{"formula": "CaY3Pt2", "sg": "Pmc2_1", "xc": "r2SCAN", "electric field gradient Vzz at Ca [×10²¹ V/m²]": 0.37, "Ca-site field-gradient asymmetry parameter": 0.24, "magnitude of e²qQ/h at the Ca site [MHz]": 0.364, "maximum calcium nuclear quadrupole resonance (NQR) frequency [MHz]": 0.078}
{"formula": "CsRbNaBi", "sg": "P-3m1", "xc": "r²SCAN+rVV10", "electron occupation of the 6p subshell per bismuth atom": 4.7, "bismuth 6p band centre (filled states only, valence band top at zero) [eV]": -0.45}
{"formula": "Ba5As2O2", "sg": "Fmmm", "xc": "r²SCAN+rVV10", "electric field gradient Vzz at As [×10²¹ V/m²]": -4.49, "As-site field-gradient asymmetry parameter": 0.05, "magnitude of e²qQ/h at the As site [MHz]": 33.8, "maximum arsenic nuclear quadrupole resonance (NQR) frequency [MHz]": 16.9}
{"formula": "LiAsSe2", "sg": "Cc", "xc": "r2SCAN", "elastic stiffness constant C44 [GPa]": 11.0, "elastic stiffness constant C55 [GPa]": 19.1, "elastic stiffness constant C66 [GPa]": 12.5, "elastic stiffness constant C15 [GPa]": 0.6, "elastic stiffness constant C25 [GPa]": 0.5, "elastic stiffness constant C35 [GPa]": -8.4}